Simulation summary

[DD-PBE0 on HSE06 geometries] baddeleyite-type HfO2, sulfur incorporated on the oxygen sublattice paired with niobium incorporated on the hafnium sublattice, charge 0, spin 1/2, on the O site with 3 Hf at a mean 2.08 Å, about C1 symmetry, nucleus: Nb with 6 O at 2.09 to 2.23 Å and 1 S at 2.31 Å, part of the defect and with the most spin (remark: transition-metal guests' couplings missed their lab check; the orbital term is left out, and may be large): axial part (A∥ − A_iso)/2 of the niobium-93 hyperfine tensor = -90.4 MHz